HSE06 hybrid DFT predicts that rhombohedral Au<sub>2</sub>SnSb(11-20) (space group R-3m) (6.1 Å thick film) (remark: doubtful: it includes the strain energy of another functional's geometry) has a surface energy per unit area of 0.56 J/m².
DFT (PBEsol) predicts that B1 neptunium monoselenide(110) (6.0 Å thick film) has a surface energy per unit area of 1.32 J/m².
r2SCAN+D3(BJ) gives monoclinic Li<sub>3</sub>OsO<sub>4</sub>(010) (space group C2/m) (4.3 Å thick film) (remark: not the ground state; doubtful: it includes the strain energy of another functional's geometry) a surface energy per unit area of 1.81 J/m².
r2SCAN meta-GGA gives rhombohedral potassium lanthanum sulfide(11-20) (space group R-3m) (10.6 Å thick film) a surface energy per unit area of 0.74 J/m².